Simulation summary

| Crystal | Space group | Case | Functional | Remark | Result |
|---|---|---|---|---|---|
| loss of C₂H₄ from CoCl₂(C₂H₄) to give CoCl₂ in the gas phase | - | - | B2GP-PLYP-D3(BJ)//ωB97X-D3(BJ) | not checked against measurements | BDE at 0 K 0.53 eV |
| H₂S/rutile SnO₂(110), hydroxylated (terminal OH: 4.7 nm⁻², bridging OH: 4.7 nm⁻²) | - | molecular adsorption, coverage 0.78 nm⁻² | RPA@PBEsol//r2SCAN+rVV10 | not checked against measurements; depends on the slab's thickness | electronic adsorption energy ΔE_ads, exothermic negative -0.22 eV |
| β-Si₃N₄(0001) with surface densities of 6.0 nm⁻² for NH₂ and 6.0 nm⁻² for NH | - | band of the antisymmetric N-H stretch of hydrogen-bonded NH2 bonded to Si (the higher in wavenumber of 2 such; one mode per cell) at the reacting site after the step N-MoF5* + NH3 → N-MoF4(NH2)* + HF (earlier: MoF6 binds at N-H and loses F as HF; one surface proton had also moved), 1.5 nm² surface cell | r2SCAN+rVV10 | not checked against measurements; the product may have lower forms | infrared intensity I⊥ (per cell, field perpendicular to the surface plane) 4.0 km/mol |
| α-quartz SiO2 | P3221 | Ge on Si's site next to interstitial O, charge -2, atom: O with 1 Si at 1.67 Å and 1 Ge at 1.86 Å, part of the defect | r²SCAN | - | ground-state partial charge on oxygen from Bader analysis -1.48 e; Δq_Bader(O) relative to the pristine bulk 0.15 e |
| gas-phase dissociative ionization e⁻ + SnCl3(OtBu) → SnCl2(OtBu) + Cl⁺ + 2 e⁻ | - | - | B2GP-PLYP-D3(BJ)//ωB97X-D3(BJ) | not checked against measurements | 0 K thermochemical threshold energy 16.44 eV |
| gaseous SiCl | - | name: chlorosilylidyne radical | ωB97M-V without VV10//ωB97X-D3(BJ) | not checked against measurements | mean electronic polarisability at zero frequency 7.32 Å³ |
| antipolar orthorhombic Pbca HfO₂ with a germanium cation fraction of 25% | - | fully relaxed, single Hf₂₄Ge₈O₆₄ SQS | r2SCAN+rVV10 | - | effective coordination number around Ge 5.0; d_mean(Ge), bond length 1.875 Å; effective coordination number around Hf 6.6; d_mean(Hf), bond length 2.125 Å; effective coordination number around O 2.9; d_mean(O), bond length 2.039 Å |
| elemental silicon (Si) | - | cobalt-aluminum pair (Coᵢ–Al_{Si}), charge 0, spin 1, about C3v symmetry, nucleus: Si with 4 Si at 2.35 to 2.36 Å, 4.48 Å from the atom with the most spin, mean of 6 alike | HSE | the isotropic part lacks core polarization | ²⁹Si HFC Axx (principal value of smallest magnitude) -4.13 MHz; ²⁹Si hyperfine parameter A2 (principal values ordered by magnitude) -4.34 MHz; largest-magnitude principal component of A(²⁹Si) -5.64 MHz |
| solid-state Os(C₅H₅)₂ | - | molecular crystal, space group Pnma, 4 formula units per primitive cell, hypothetical packing copied from the Ru analogue | rev-vdW-DF2 | this method missed its lab check on differences between like compounds | ΔZPE of sublimation -4.2 kJ/mol |
| gaseous Co(acac)3 | - | name: tris(acetylacetonato)cobalt | ωB97M-V//ωB97X-D3(BJ) | - | cation relaxation energy (E_relaxed − E_neutral geometry) -0.40 eV; ΔE_relax (anion, neutral geometry → anion geometry) -1.52 eV |
| amorphous indium gallium zinc oxide with an atomic ratio of In:Ga:Zn = 1:3:6 | - | Zn atom (with a share of the trapped electrons; neighbours O at 1.95, 2.02 and 2.27 Å; nearest metal In at 2.60 Å; 3.53 Å from the defect) at interstitial H (charge -1; as a hydroxyl; nearest metals Zn at 2.4 Å, Zn at 2.5 Å, Zn at 2.6 Å, Ga at 2.6 Å and Zn at 3.0 Å) | r²SCAN | such values missed their lab check; a learned potential made the glass; metals trap two of the electrons, and in HSE06 such forms are almost never as stable as charge +1; includes a lasting rearrangement of the glass; the sign means little, as η is near 1 | ⁶⁷Zn quadrupole coupling constant (C_Q) -24.4 MHz; electric-field-gradient (EFG) asymmetry η 0.93 |
| elementary step c-(CH₂CHCHCHCHCH)* → C₆H₆* + H* over Mo(110) | - | - | rev-vdW-DF2 | this method missed its lab check | forward barrier Ea,fwd, referenced to the adsorbed reactant 0.10 eV |
| the transition state of the gas-phase ligand exchange TiI4 + Si2H6 → TiHI3 + SiH3SiH2I | - | singlet path | ωB97X-D3(BJ) | - | interatomic distance R(Si-I) of the incipient bond 2.67 Å; Mayer bond order of the forming Si-I bond 0.64 |
| clean Cu(111) | - | full inhibitor layer of 2,2,6,6-tetramethyl-3,5-heptanedione (enol) (bound by Hthd → C11H19O2* + ½ H2), 1.48 nm² periodic slab, molecular surface concentration 1.3 nm⁻² | rev-vdW-DF2//r2SCAN+rVV10 | r2SCAN+rVV10 missed its lab check on layers' densities and losses | average reaction energy per molecule -0.38 eV; reaction energy for re-adsorption of the most weakly bound molecule -0.35 eV |
| N on O's site in amorphous In-Ga-Zn oxide (In:Ga:Zn = 5:1:3) | - | at an O site originally bonded to Zn at 1.90 Å, Zn at 2.10 Å, In at 2.11 Å, In at 2.15 Å | r²SCAN | a learned potential made the glass; not checked against measurements, and a related check on crystals missed; one site in one model | charge-state transition level (+/−) referenced to the VBM 0.61 eV |
| gas-phase ion-pair process e⁻ + Rh(NH₂)(OAc)₂ → Rh(NH₂)(OAc)⁺ + OAc⁻ + e⁻ | - | - | r2SCAN-D4//ωB97X-D3(BJ) | not checked against measurements | 0 K thermochemical threshold energy 8.07 eV |